r²SCAN+rVV10 run on clean Ge(111) 2×2 surface with Ge adatoms, reaction GeCl4(g) → GeCl3* + Cl* (dissociative adsorption; GeCl3 goes to the Ge rest atom and Cl to the Ge adatom) at an adatom and the nearest rest atom (bare Ge and bare Ge), periodic surface cell, 1.66 nm² (remark: the saddle may be that of another motion) finished: d(Ge–Ge) at the TS (bond formed) = 2.55 Å, d(Cl–Ge) at the TS (bond formed) = 3.84 Å, TS bond length of the Ge–Cl bond that is cleaved = 2.32 Å, lower bound on the imaginary mode frequency at the first-order saddle point = 31 cm⁻¹